{"compound": "Mg5 cluster on Pt(111)", "system": "most stable structure located, not reacted with the substrate", "method": "RPBE", "remark": "the same calculation in r2SCAN+rVV10 missed its lab check", "binding energy per atom against isolated adatoms (positive if bound) [eV]": -0.24, "energy to detach one atom as an isolated adatom [eV]": -0.37, "energy per atom relative to the bulk metal [eV]": -1.09, "binding energy per atom against free atoms (positive if bound) [eV]": 2.42, "energy to split into adsorbed clusters of 3 and 2 atoms [eV]": -0.54}
{"compound": "Mg_4 cluster on the clean TaC(100) surface", "system": "most stable structure located, not reacted with the substrate", "method": "r2SCAN+rVV10", "remark": "this method missed its lab check", "binding energy per atom against isolated adatoms (positive if bound) [eV]": 0.62, "energy to detach one atom as an isolated adatom [eV]": 0.94, "energy per atom relative to the bulk metal [eV]": -0.08, "binding energy per atom against free atoms (positive if bound) [eV]": 1.89, "energy to split into adsorbed clusters of 2 and 2 atoms [eV]": 1.03}
{"compound": "Fe_6/1T-HfS2 (monolayer)", "system": "most stable structure located, not reacted with the substrate", "method": "rev-vdW-DF2", "remark": "the same calculation in r2SCAN+rVV10 missed its lab check; rests on an intact structure that is metastable against reacting with the surface", "binding energy per atom against isolated adatoms (positive if bound) [eV]": -0.28, "energy to detach one atom as an isolated adatom [eV]": -0.05, "energy per atom relative to the bulk metal [eV]": 1.42, "binding energy per atom against free atoms (positive if bound) [eV]": 3.61, "energy to split into adsorbed clusters of 4 and 2 atoms [eV]": 0.22, "energy to split into adsorbed clusters of 3 and 3 atoms [eV]": 0.06}
{"compound": "Bi3 cluster on Rh(111)", "system": "most stable structure located, not reacted with the substrate", "method": "DFT (PBEsol)", "remark": "the same calculation in r2SCAN+rVV10 missed its lab check", "binding energy per atom against isolated adatoms (positive if bound) [eV]": 0.00, "energy to detach one atom as an isolated adatom [eV]": -0.03, "binding energy per atom against free atoms (positive if bound) [eV]": 4.65}
{"compound": "Zn4 supported on trimethylsilylated α-cristobalite SiO2(101) with OSiMe3 and OH surface densities of 2.4 and 2.4 nm⁻², respectively", "system": "most stable structure located, not reacted with the substrate", "method": "DFT (PBEsol)", "remark": "the same calculation in r2SCAN+rVV10 missed its lab check; an atom lies within the surface; includes the cost of raising sunken adatoms to the surface", "binding energy per atom against isolated adatoms (positive if bound) [eV]": 0.35}
{"compound": "Re_6 cluster on the clean GaN(10-10) surface", "system": "most stable structure located, not reacted with the substrate", "method": "DFT (PBEsol)", "remark": "the same calculation in r2SCAN+rVV10 missed its lab check; a larger cell may hold a lower, longer shape; rests on an intact structure that is metastable against reacting with the surface; the flat form isn't level", "binding energy per atom against isolated adatoms (positive if bound) [eV]": 2.25, "energy per atom relative to the bulk metal [eV]": 2.53, "binding energy per atom against free atoms (positive if bound) [eV]": 6.25, "energy to split into adsorbed clusters of 4 and 2 atoms [eV]": 4.23, "energy to split into adsorbed clusters of 3 and 3 atoms [eV]": 5.05}
{"compound": "a 2-atom Ti cluster on bare RuAl(110)", "system": "lowest form found, unreacted with the surface", "method": "r2SCAN+rVV10", "remark": "this method missed its lab check; the program warned about an electronic state; the slab's magnetism may be an artefact", "binding energy per atom against isolated adatoms (positive if bound) [eV]": -0.09, "energy to detach one atom as an isolated adatom [eV]": -0.18, "energy per atom relative to the bulk metal [eV]": -0.64, "binding energy per atom against free atoms (positive if bound) [eV]": 5.51}
{"compound": "Re_4 cluster on the clean AlN(10-10) surface", "system": "most stable structure located, not reacted with the substrate", "method": "r2SCAN+rVV10", "remark": "this method missed its lab check", "binding energy per atom against isolated adatoms (positive if bound) [eV]": 2.32, "energy to detach one atom as an isolated adatom [eV]": 3.28, "energy per atom relative to the bulk metal [eV]": 2.91, "binding energy per atom against free atoms (positive if bound) [eV]": 5.05, "energy to split into adsorbed clusters of 2 and 2 atoms [eV]": 2.60}
{"compound": "Bi_2/θ-TaN(0001) with 1 ML NH occupying the next N sites", "system": "most stable structure located, not reacted with the substrate", "method": "DFT (PBEsol)", "remark": "the same calculation in r2SCAN+rVV10 missed its lab check; the intact adatom is only metastable; an idealized termination", "binding energy per atom against isolated adatoms (positive if bound) [eV]": 0.90, "energy to detach one atom as an isolated adatom [eV]": 1.81}
{"compound": "a 2-atom Ir cluster on bare C54-TiSi2(001)", "system": "lowest form found, including any reaction with the surface", "method": "r2SCAN+rVV10", "remark": "this method missed its lab check; may include a change of the surface itself; it reacts with the surface, and a lower structure may well be missing; the thin slab distorts; the surface is metastable, as it has a lower form", "binding energy per atom against isolated adatoms (positive if bound) [eV]": -0.29}
{"compound": "a 4-atom Pt cluster on bare RuO2(110)", "system": "lowest form found, unreacted with the surface", "method": "r2SCAN+rVV10", "remark": "this method missed its lab check; the slab's magnetism may be an artefact", "binding energy per atom against isolated adatoms (positive if bound) [eV]": 1.17, "energy to detach one atom as an isolated adatom [eV]": 1.84, "energy per atom relative to the bulk metal [eV]": 1.48, "binding energy per atom against free atoms (positive if bound) [eV]": 4.63, "energy to split into adsorbed clusters of 2 and 2 atoms [eV]": 2.13}
{"compound": "Sb_6 on hydroxylated monoclinic HfO2(-111), terminal OH density 2.3 nm⁻², bridging OH density 2.3 nm⁻²", "system": "most stable structure located, not reacted with the substrate", "method": "rev-vdW-DF2", "remark": "the same calculation in r2SCAN+rVV10 missed its lab check", "binding energy per atom against isolated adatoms (positive if bound) [eV]": 1.61, "energy to detach one atom as an isolated adatom [eV]": 2.11, "binding energy per atom against free atoms (positive if bound) [eV]": 2.55, "energy to split into adsorbed clusters of 4 and 2 atoms [eV]": 0.83, "energy to split into adsorbed clusters of 3 and 3 atoms [eV]": 1.67}
{"compound": "Fe_6 cluster on the clean GaAs(110) surface", "system": "most stable structure located, not reacted with the substrate", "method": "HSE06+D3(BJ)//r2SCAN+rVV10", "remark": "the same calculation in r2SCAN+rVV10 missed its lab check; a larger cell may hold a lower, longer shape; rests on an intact structure that is metastable against reacting with the surface", "binding energy per atom against isolated adatoms (positive if bound) [eV]": 0.57, "binding energy per atom against free atoms (positive if bound) [eV]": 2.52}